[transition-state theory on rev-vdW-DF2//r²SCAN+rVV10] clean (110) surface of tungsten, reaction HfCp(NMe2)3 → C11H22HfN3* + H* (by C-H scission; HfCp(NMe2)3 = (cyclopentadienyl)tris(dimethylamido)hafnium) at a full inhibitor layer of trimethylamine (bound by NMe3 → C3H8N* + ½ H2; 3.4 per nm²), surface cell area 1.48 nm², p = 10 Pa (remark: not checked against measurements; a product has no bond to the surface, and might desorb; assumes that the H is carried off; the inhibitors move aside, over an unknown barrier; with estimated vibrations): log10 of the net rate per site in s⁻¹, ignoring competing reactions (150 °C) = -18.8, log10 of the net rate per site in s⁻¹, ignoring competing reactions (250 °C) = -16.6, log10 of the net rate per site in s⁻¹, ignoring competing reactions (350 °C) = -15.0
[transition-state theory on r²SCAN+rVV10] clean (0001) surface of ruthenium, reaction MoO2Cl2 → MoOCl2* + O* at a full inhibitor layer of ethanol (bound by EtOH → C2H5O* + ½ H2; 5.7 per nm²), less one molecule per cell,, surface cell area 1.57 nm², p = 10 Pa (remark: not checked against measurements; from a constrained structure, not a true saddle; the adsorbed precursor is ionized, so this holds only at about one per cell; the inhibitors move aside, over an unknown barrier; the rate leaves out the wait in a deeper state, so may be far too fast; the top may be a constrained point on the way into the layer; with estimated vibrations): log10 of the net rate per site in s⁻¹, ignoring competing reactions (250 °C) = 4.1, log10 of the net rate per site in s⁻¹, ignoring competing reactions (400 °C) = 3.4, log10 of the net rate per site in s⁻¹, ignoring competing reactions (550 °C) = 2.8
[transition-state theory on HSE06-D3(BJ)//r²SCAN+rVV10] amorphous HfO2 film surface with an areal OH density of 6.7/nm², reaction O-[C3H9Si]* + Hf(NMe2)4 → O-Hf(NMe2)3* + [C3H9Si]NMe2 (Hf(NMe2)4 = tetrakis(dimethylamido)hafnium) at a full inhibitor layer of hexamethyldisilazane (bound by SiMe3(NHSiMe3) + H* → SiC3H9* + SiC3H11N; 2.5 per nm²), surface cell area 1.19 nm², p = 10 Pa (remark: not checked against measurements; an unconfirmed saddle; one patch of a glass that a learned potential made; other bonds change too; with estimated vibrations): log10 of the net rate per site in s⁻¹, ignoring competing reactions (150 °C) = -20.8, log10 of the net rate per site in s⁻¹, ignoring competing reactions (250 °C) = -18.3, log10 of the net rate per site in s⁻¹, ignoring competing reactions (350 °C) = -16.7
[transition-state theory on ωB97M-V//r²SCAN+rVV10] amorphous SiO2 film surface with an areal OH density of 4.1/nm², reaction O-H* + MoCp2H2 → O-MoH(C5H5)2* + H2 (MoCp2H2 = bis(cyclopentadienyl)dihydridomolybdenum) at a full inhibitor layer of (dimethylamino)trimethylsilane (bound by SiMe3(NMe2) + H* → SiC3H9* + C2H7N; 2.8 per nm²), less one molecule per cell,, surface cell area 1.45 nm², p = 10 Pa (remark: not checked against measurements; a spectator ligand has slipped on or left its metal; one patch of a glass that a learned potential made; the slab has a lower form; with estimated vibrations): log10 of the net rate per site in s⁻¹, ignoring competing reactions (150 °C) = -23.0, log10 of the net rate per site in s⁻¹, ignoring competing reactions (250 °C) = -18.7, log10 of the net rate per site in s⁻¹, ignoring competing reactions (350 °C) = -15.7
[transition-state theory on HSE06-D3(BJ)//r²SCAN+rVV10] a-Si3N4 surface bearing 4.3 NH2 groups and 4.3 NH groups per nm², reaction N-H* + SiH3(nBu) → N-SiH2(nBu)* + H2 (SiH3(nBu) = butylsilane), surface cell area 1.16 nm², p = 10 Pa (remark: r2SCAN+rVV10 missed its lab check on sticking probabilities; its edge-sharing tetrahedra may be unusually reactive; one patch of a glass that a learned potential made; the slab has a lower form): log10 of the net rate per site in s⁻¹, ignoring competing reactions (150 °C) = -9.7, log10 of the net rate per site in s⁻¹, ignoring competing reactions (250 °C) = -8.1, log10 of the net rate per site in s⁻¹, ignoring competing reactions (350 °C) = -7.1, log10 of the net rate per site in s⁻¹, ignoring competing reactions (450 °C) = -6.3
[transition-state theory on optB88-vdW//r²SCAN+rVV10] bare Cu(111), reaction benzotriazole → C6H4N3* + H* (by C-H scission), 0.88 nm² cell, gas at 10 Pa (remark: r2SCAN+rVV10 missed its lab check on sticking probabilities; assumes that the H is carried off; with estimated vibrations): log10 of the net rate per site in s⁻¹, ignoring competing reactions (150 °C) = -3.5, log10 of the net rate per site in s⁻¹, ignoring competing reactions (250 °C) = -2.9, log10 of the net rate per site in s⁻¹, ignoring competing reactions (350 °C) = -2.5, log10 of the net rate per site in s⁻¹, ignoring competing reactions (450 °C) = -2.1
[transition-state theory on optB88-vdW//r²SCAN+rVV10] bare (100) face of TiN, reaction MoF6 → MoF5* + F* at a full inhibitor layer of 3-hexyne (bound by hexyne → C6H9* + ½ H2; 2.8 per nm²), less one molecule per cell,, surface cell area 1.78 nm², p = 10 Pa (remark: not checked against measurements; an unconfirmed saddle; its electronic state is in doubt; with estimated vibrations): log10 of the net rate per site in s⁻¹, ignoring competing reactions (250 °C) = 4.2, log10 of the net rate per site in s⁻¹, ignoring competing reactions (400 °C) = 4.1, log10 of the net rate per site in s⁻¹, ignoring competing reactions (550 °C) = 4.1
[transition-state theory on HSE06-D3(BJ)//r²SCAN+rVV10] Mo native oxide, modeled as a-MoO3 with 4.1 OH/nm², reaction Hf(NMe2)4 → Hf(NMe2)3* + NMe2* (Hf(NMe2)4 = tetrakis(dimethylamido)hafnium) at a full inhibitor layer of acetic acid (bound by AcOH + OH* → C2H3O2* + H2O; 4.1 per nm²), surface cell area 1.46 nm², p = 10 Pa (remark: not checked against measurements; a lower path may exist; a structure isn't fully relaxed; from a constrained structure, not a true saddle; includes a rearrangement of the surface; one patch of a glass that a learned potential made; other bonds change too; the product can fall back, so it assumes a further step that takes 1 s; the reference layer relaxed to a lower form; with estimated vibrations): log10 of the net rate per site in s⁻¹, ignoring competing reactions (150 °C) = -9.3, log10 of the net rate per site in s⁻¹, ignoring competing reactions (250 °C) = -9.0, log10 of the net rate per site in s⁻¹, ignoring competing reactions (350 °C) = -10.1
[transition-state theory on r²SCAN+rVV10] amorphous Al2O3 film surface with an areal OH density of 7.2/nm², reaction O-H* + MoOCl4 → O-MoOCl3* + HCl at a full inhibitor layer of (dimethylamino)trimethylsilane (bound by SiMe3(NMe2) + H* → SiC3H9* + C2H7N; 2.7 per nm²), surface cell area 1.11 nm², p = 10 Pa (remark: not checked against measurements; one patch of a glass that a learned potential made; the slab has a lower form; with estimated vibrations): log10 of the net rate per site in s⁻¹, ignoring competing reactions (250 °C) = -7.1, log10 of the net rate per site in s⁻¹, ignoring competing reactions (400 °C) = -5.6, log10 of the net rate per site in s⁻¹, ignoring competing reactions (550 °C) = -4.6
[transition-state theory on optB88-vdW//r²SCAN+rVV10] amorphous Ta2O5 film surface with an areal OH density of 4.7/nm², reaction [C6H5N]H* + Hf(NMe2)4 → [C6H5N]Hf(NMe2)3* + HNMe2 (Hf(NMe2)4 = tetrakis(dimethylamido)hafnium) at a full inhibitor layer of aniline (bound by aniline + OH* → C6H6N* + H2O; 3.9 per nm²), surface cell area 1.27 nm², p = 10 Pa (remark: not checked against measurements; from a constrained structure, not a true saddle; one patch of a glass that a learned potential made; the slab has a lower form; with estimated vibrations): log10 of the net rate per site in s⁻¹, ignoring competing reactions (150 °C) = -15.3, log10 of the net rate per site in s⁻¹, ignoring competing reactions (250 °C) = -13.7, log10 of the net rate per site in s⁻¹, ignoring competing reactions (350 °C) = -12.6
[transition-state theory on rev-vdW-DF2//r²SCAN+rVV10] hydroxylated monoclinic ZrO2(-111), with 4.5 bridging OH per nm², reaction MoCp2H2 → MoH(C5H5)2* + H* (MoCp2H2 = bis(cyclopentadienyl)dihydridomolybdenum), 1.33 nm² cell, gas at 10 Pa (remark: this method missed its lab check on sticking probabilities; includes a rearrangement of the surface; the product can fall back, so it assumes a further step that takes 1 s; with estimated vibrations): log10 of the net rate per site in s⁻¹, ignoring competing reactions (150 °C) = -18.0, log10 of the net rate per site in s⁻¹, ignoring competing reactions (250 °C) = -14.9, log10 of the net rate per site in s⁻¹, ignoring competing reactions (350 °C) = -14.2, log10 of the net rate per site in s⁻¹, ignoring competing reactions (450 °C) = -14.1